First-principles data

(111)-oriented InAlF6 surface [Fm-3m, No. 225] / r²SCAN / surface energy per unit area: 0.99 J m-2
CrFe2Pt4 [C2/m, No. 12] / r²SCAN / shear modulus μ: 95 GPa / Young's modulus E: 248 GPa
double perovskite Ba2YSbO6 / HSE06 / calculated Eg^dir: 5.73 eV / calculated band gap with SOC: 5.73 eV
PbHg10Ge4Te20 [I-4, No. 82] / r²SCAN / shear modulus μ: 14 GPa / Young's modulus E: 36 GPa
LiTl3Ag2Mg2Hg2S10 [C222] / r²SCAN / mean atomic volume: 24.7 Å3/atom
(101)-oriented K2BeTiO4 surface [Pca21, No. 29] / r²SCAN+rVV10 / surface energy per unit area: 0.68 J m-2
half-Heusler LiBeN / r²SCAN / ρ_calc: 2.44 g/cm3 / signed distance to the hull of all other phases (positive above): 168 meV atom⁻¹ / cohesive energy (E_coh): 4.22 eV per atom
Rb15Sc7Ir8O30 [C2/m, No. 12] / HSE06 / mean atomic volume: 14.1 Å3/atom